Computed values

We ran r2SCAN on Co substituting for Ni at the (110) twin boundary in MnP-type NiSi (1.47 solute atoms per nm²) (remark: the solute's site lies off the boundary plane) and found that its shortest Co-Si distance is 2.25 Å, its shortest Co-Ni distance is 2.62 Å, its Bader charge of the Co solute is -0.67 e and its expansion normal to the boundary, relative to the clean one is -0.02 Å.